First-principles data

When Sr2ZrSnO6 [No. 14] (T = 300 K) is calculated with r²SCAN, the lattice thermal conductivity along the a axis within a single 100 nm grain is 3.1 W/(m K), the intragranular κ_lat along the b axis (grain size 100 nm) is 3.1 W/(m K) and the c-axis κph within one 100 nm crystallite is 3.1 W/(m K).